rVV10 run on orthorhombic ScB₃P₄ (Imm2, orthorhombic), under 3 GPa pressure finished: N(E) within ~0.2 eV of E_F = 0.513 states/eV per atom
PBEsol run on CuGaSe2 (P4/mmm), -1.5% uniaxial strain along [001] finished: N(E) within ~0.2 eV of E_F = 0.392 states/eV per atom, avg. Fermi velocity v_F = 7.664 10⁵ m/s, strain energy = 2.998 meV/atom
PBE run on tetragonal HfMoN₂ (P4/mmm, tetragonal), at the lattice parameters of TiMoN₂ finished: N(E) within ~0.2 eV of E_F = 0.559 states/eV per atom, avg. Fermi velocity v_F = 5.502 10⁵ m/s
PBE run on orthorhombic SrTaNb₂O₆ (Amm2, orthorhombic) (remark: doubtful) finished: N(E) within ~0.2 eV of E_F = 0.339 states/eV per atom
PBEsol run on tetragonal V₂O₂Te (I4₁md, tetragonal), under 15 GPa pressure finished: N(E) within ~0.2 eV of E_F = 0.722 states/eV per atom, largest on-site spin moment = 0.000 Bohr magnetons
LDA run on B2 LuAu (Pm-3m), on the lattice of YAu finished: N(E) within ~0.2 eV of E_F = 0.493 states/eV per atom, avg. Fermi velocity v_F = 6.960 10⁵ m/s
PBE run on hexagonal TiMoN₂ (P6̄m2, hexagonal), uniaxially strained by +1.5% along [0001] finished: N(E) within ~0.2 eV of E_F = 0.447 states/eV per atom, strain energy = 4.005 meV/atom, stress along the uniaxial loading direction (positive for tension) = 8.812 GPa
PBE+D3(BJ) run on Cu3Al5 (Pmm2), -0.75% uniaxial strain along [001] finished: N(E) within ~0.2 eV of E_F = 0.334 states/eV per atom
PBEsol run on TaSnSe₄, sheet, +1.2% in-plane biaxial strain finished: N(E) within ~0.2 eV of E_F = 0.282 states/eV per atom, strain energy = 2.574 meV/atom, mean in-plane 2D stress (positive = tensile) = 0.881 N/m
PBE run on shandite-type Ni₃In₂S₂, uniaxially strained by +3% along [0001] finished: N(E) within ~0.2 eV of E_F = 0.518 states/eV per atom, strain energy = 4.366 meV/atom, stress along the uniaxial loading direction (positive for tension) = 2.766 GPa
LDA run on Sn4S2SeTe (Pm), on the lattice of Ge4S2SeTe finished: N(E) within ~0.2 eV of E_F = 0.079 states/eV per atom
r2SCAN+D3(BJ) run on tetragonal Hf₄N₃ (I4/mmm, tetragonal), (001) plane strained biaxially by +1% finished: N(E) within ~0.2 eV of E_F = 0.440 states/eV per atom, strain energy = 3.910 meV/atom, mean in-plane stress σ_∥ (positive = tensile) = 4.726 GPa
PBE run on monoclinic CoPt₃GeSi₃ (Pm, monoclinic), (010) plane strained biaxially by +1% finished: N(E) within ~0.2 eV of E_F = 0.301 states/eV per atom, strain energy = 1.983 meV/atom, mean in-plane stress σ_∥ (positive = tensile) = 2.209 GPa
PBEsol run on InBSb2 (P3m1) finished: N(E) within ~0.2 eV of E_F = 0.260 states/eV per atom, avg. Fermi velocity v_F = 4.855 10⁵ m/s
PBEsol run on orthorhombic W₅Mo₂ (Fmmm, orthorhombic) finished: N(E) within ~0.2 eV of E_F = 0.530 states/eV per atom
LDA run on tetragonal copper gallium oxide (I4mm, tetragonal), under 8 GPa pressure (remark: doubtful: the average over energy may be far from the value at the Fermi level itself, and can even change the other way) finished: N(E) within ~0.2 eV of E_F = 0.308 states/eV per atom